indium gallium oxide (amorphous, 1 In per 2 Ga), O atom (bonded to 1 In and 2 Ga; 3.20 Å from the defect) at an O vacancy (charge 0; the missing O was bonded to 3 Ga; nearest metals Ga at 1.5 Å, Ga at 1.6 Å, Ga at 2.6 Å, In at 3.1 Å and Ga at 3.4 Å) / DFT-r2SCAN (remark: not checked against measurements; a learned potential made the glass; with the core hole its sign may differ) / initial-state O 1s binding-energy shift (relative to its element's mean in the defect-free film) -0.48 eV / initial-state O 1s binding-energy shift (relative to the same atom without the defect) -0.10 eV
surface reaction Ni(CH3CH(CH3)NC(CH3)NC(CH3)CH3)(ads) → Ni(ads) + CH3CH(CH3)NC(CH3)NC(CH3)CH3(ads) on NiAl(100) (Al termination) / r²SCAN+rVV10//rev-vdW-DF2 (remark: the same calculation in rev-vdW-DF2 missed its lab check; an earlier saddle may be higher) / activation barrier from the adsorbed reactant 1.27 eV